Simulation summary

Within HSE06//r²SCAN+rVV10, β-Si3N4(10-10) with 4.5 × 10^14 cm⁻² NH2 and 4.5 × 10^14 cm⁻² NH (cell area 1.32 nm²) is found to have a HOMO level of the slab's upper half relative to vacuum of -5.43 eV and a lowest unoccupied state in the upper half of the slab, referenced to the vacuum level of -0.76 eV. Within HSE06//r²SCAN+rVV10, the SrO-terminated, hydroxylated and reconstructed tetragonal SrTiO3(001) surface with two-Sr-bridging OH and lattice OH, after uptake of 5.0 HCl per nm² (cell area 1.21 nm²) (remark: a rebuilt layer, which a real surface needn't reach) is found to have a HOMO level of the slab's upper half relative to vacuum of -6.99 eV and a lowest unoccupied state in the upper half of the slab, referenced to the vacuum level of -3.48 eV. Within r²SCAN+rVV10, hydroxylated monoclinic ZrO2(001), with 7.5 bridging OH per nm², after adsorbing 5.6 HF per nm² (1.07 nm² cell) (remark: a lower structure may exist; a rebuilt layer, which a real surface needn't reach) is found to have a HOMO level of the slab's upper half relative to vacuum of -6.95 eV and a lowest unoccupied state in the upper half of the slab, referenced to the vacuum level of -2.65 eV. Within r²SCAN+rVV10, the fluorinated anatase TiO2 (001) surface bearing 4.7 terminal F/nm², after 0.8 O/nm² were each substituted by 2 F (cell area 1.28 nm²) (remark: a rebuilt layer, which a real surface needn't reach) is found to have a HOMO level of the slab's upper half relative to vacuum of -8.91 eV and a lowest unoccupied state in the upper half of the slab, referenced to the vacuum level of -6.10 eV. Within HSE06//r²SCAN+rVV10, bare diamond(100), with symmetric dimers (2×1) (1.01 nm² cell) (remark: r2SCAN+rVV10's magnetism here may be an artefact) is found to have a HOMO level of the slab's upper half relative to vacuum of -6.35 eV and a lowest unoccupied state in the upper half of the slab, referenced to the vacuum level of -3.80 eV. Within HSE06//r²SCAN+rVV10, initially bare Si(111), with adatoms and rest atoms (2×2), after adsorbing 5.2 F per nm² (1.53 nm² cell) (remark: a rebuilt layer, which a real surface needn't reach; r2SCAN+rVV10 missed its lab check on level shifts) is found to have a HOMO level of the slab's upper half relative to vacuum of -6.28 eV and a lowest unoccupied state in the upper half of the slab, referenced to the vacuum level of -4.76 eV. Within r²SCAN+rVV10, initially clean GaN(10-10) after adsorption of 12.2 Cl atoms per nm² (cell area 0.99 nm²) (remark: a rebuilt layer, which a real surface needn't reach) is found to have a HOMO level of the slab's upper half relative to vacuum of -7.12 eV and a lowest unoccupied state in the upper half of the slab, referenced to the vacuum level of -4.69 eV. initially bare m-WO3(001) after adsorption of 3.7 HBr/nm² (cell area 1.08 nm²) was studied in HSE06//r²SCAN+rVV10, where its HOMO level of the slab's upper half relative to vacuum equals -8.21 eV and its lowest unoccupied state in the upper half of the slab, referenced to the vacuum level equals -6.51 eV. HBr-covered rutile GeO2(110) (1.9 HBr/nm², initially bare) (cell area 1.07 nm²) was studied in r²SCAN+rVV10 (remark: sensitive to the slab's thickness), where its HOMO level of the slab's upper half relative to vacuum equals -7.91 eV and its lowest unoccupied state in the upper half of the slab, referenced to the vacuum level equals -5.10 eV.